Computed values

Crystal, Symmetry, System, Method, Result
Mo₂S₂Se₄W, "Cm, #8", uniaxially strained by -1.2% along [010], GFN1-xTB (tight binding), strain energy per atom 1.269 meV/atom; σ_uniaxial (tensile > 0) -1.854 GPa
SnGe3, R3m, -0.5% biaxial strain in the (0001) plane, SevenNet-l3i5 (machine-learned potential), strain energy per atom 0.345 meV/atom; average in-plane stress (σ_xx + σ_yy)/2 (tensile > 0) -0.422 GPa
ordered Ga₀.₄Al₀.₆N, "R3m, #160", "(0001) biaxial strain, ε = -3.6%", GGA-PBEsol, strain energy per atom 44.86 meV/atom; average in-plane stress (σ_xx + σ_yy)/2 (tensile > 0) -19.33 GPa
InN₄Sc₂Y, "Pmm2, #25", "(010) biaxial strain, ε = +1%", GGA-PBEsol, strain energy per atom 2.637 meV/atom; average in-plane stress (σ_xx + σ_yy)/2 (tensile > 0) 3.526 GPa
ordered Hf₀.₅Zr₀.₅SiO₄, "I-4, #82", "(001) biaxial strain, ε = +1.2%", GGA-PBEsol, strain energy per atom 4.283 meV/atom; average in-plane stress (σ_xx + σ_yy)/2 (tensile > 0) 5.801 GPa
AuLa₂LiO₂Se₂, "P-4m2, #115", "(001) biaxial strain, ε = +1.6%", vdW-DF-C09, strain energy per atom 4.013 meV/atom; average in-plane stress (σ_xx + σ_yy)/2 (tensile > 0) 2.027 GPa
rock-salt CaO, Fm-3m, -0.8% uniaxial strain along [110], r2SCAN+D3(BJ), strain energy per atom 0.554 meV/atom; σ_uniaxial (tensile > 0) -1.636 GPa
BiIn₄, "P-3m1, #164", "+1.6% strain along [1-100], no Poisson relaxation", MACE-MPA-0 (machine-learned potential), strain energy per atom 0.930 meV/atom; σ_uniaxial (tensile > 0) 0.640 GPa
ordered Al₀.₂₅In₀.₇₅P₀.₅As₀.₂₅Sb₀.₂₅, "P1, #1", uniaxially strained by +1% along [010], GGA-PBEsol, strain energy per atom 0.458 meV/atom; σ_uniaxial (tensile > 0) 0.556 GPa
Au₂LuO₆Sc, "P2/m, #10", "+4.5% biaxial strain in (100), no Poisson relaxation", r2SCAN+SOC, strain energy per atom 62.77 meV/atom; average in-plane stress (σ_xx + σ_yy)/2 (tensile > 0) 15.07 GPa
Ge2As2Te5, P-3m1, -0.8% biaxial strain in the (10-10) plane, rVV10, strain energy per atom 0.915 meV/atom; average in-plane stress (σ_xx + σ_yy)/2 (tensile > 0) -0.652 GPa
L12 Au₃Cu, -, "(110) biaxial strain, ε = +2%", mBEEF, strain energy per atom 5.424 meV/atom; average in-plane stress (σ_xx + σ_yy)/2 (tensile > 0) 3.930 GPa
Br₆MgSn, "R-3, #148", "+3% biaxial strain in (0001), no Poisson relaxation", LDA, strain energy per atom 7.745 meV/atom; average in-plane stress (σ_xx + σ_yy)/2 (tensile > 0) 1.501 GPa
tetragonal O₃PbTi, "P4mm, #99", "(110) biaxial strain, ε = -1%", GGA-PBEsol, strain energy per atom 1.550 meV/atom; average in-plane stress (σ_xx + σ_yy)/2 (tensile > 0) -1.984 GPa
BaCaAg2As2, P-3m1, +2% biaxial strain in the (11-20) plane, PET-MAD-S 1.6 (machine-learned potential), strain energy per atom 5.781 meV/atom; average in-plane stress (σ_xx + σ_yy)/2 (tensile > 0) 1.817 GPa
As₂Ga₇P₃Sb₂, "R3m, #160", [11-20]–[0001] shear strain: +3.6%, PET-OMat-S (machine-learned potential), strain energy per atom 3.188 meV/atom; stress in shear 1.169 GPa